crystal, system, method, electronic energy of the quartet relative to the doublet [eV]
gaseous Co(SiH3)(CO)⁺, "doublet, rearranged, cation of: carbonyl(silyl)cobalt", PBE0-D3(BJ)//ωB97X-D3(BJ), 0.27
gaseous Mn(SiH3)(CO)4⁺, "doublet, rearranged, cation of: tetracarbonyl(silyl)manganese", ωB97M-V//ωB97X-D3(BJ), 0.43